Calculated properties

crystal & space group & theory & remark & E_f [eV/atom] \\
\hline
cubic PtPb2 & Fm-3m, #225 & DFT-PBEsol & - & -0.17 \\
CsRbH2S2 & Pm & DFT (r2SCAN) & - & -0.92 \\
tetragonal RbHI2 & I4/mcm, #140 & MACE-MPA-0 (machine-learned potential) & - & -0.91 \\
tetragonal NbMoRu & P4/nmm, #129 & hybrid DFT (HSE06) & - & -0.18 \\
InGa3Se4I4 & P1 & HSE06+D3(BJ) & - & -0.77 \\
rhombohedral Ag5H4F & R-3m, #166 & DFT-PBEsol & - & 0.00 \\
Zr3PdCu2Al3 & P-62m & hybrid DFT (HSE06) & - & -0.63 \\
orthorhombic Sc2HfTe4 & Cmmm, #65 & PET-OMat-S (machine-learned potential) & - & -1.05 \\
tetragonal Ba2Ga & I4/mcm, #140 & PET-MAD-S 1.6 (machine-learned potential) & - & -0.28 \\
orthorhombic YLuOs4Si4 & Cmmm, #65 & PET-OMAD-S (machine-learned potential) & - & -0.69 \\
rhombohedral LiLu2NbO6 & R3, #146 & hybrid DFT (HSE06) & - & -3.15 \\
orthorhombic Al5As3Se3 & Pmm2, #25 & PBEsol+D3(BJ) & - & -0.52 \\
ZrSn3S6Te2 & P3m1 & rVV10 & - & -0.61 \\
Ni2CuIn4 & I4/mmm & hybrid DFT (HSE06) & - & -0.12 \\
tetragonal PdIn6 & P4/mmm, #123 & DFT (LDA) & doubtful: it includes the strain energy of another functional's geometry & -0.12 \\
trigonal RbLiZnF6 & P312, #149 & WC & - & -2.04 \\